First-principles data

HSE06-D3(BJ)//r2SCAN+rVV10 predicts that the etch step (*Ge)2(*SiH)GeH + HF(g) + HF(g) → (*Ge)2(*SiH)GeF + HF(g) + H2(g) (HF replacing H, with a second HF as the proton's relay) on Si0.5Ge0.5(100)-(2×1), with one H on each dimer atom (1.22 nm² cell) (remark: r2SCAN+rVV10 missed its lab check on barriers; one random arrangement of the alloy) has an Ea from the adsorbed state of 1.21 eV, a transition-state energy vs. reactants at infinite separation of 0.72 eV and an Ea,reverse relative to an intermediate of 1.49 eV.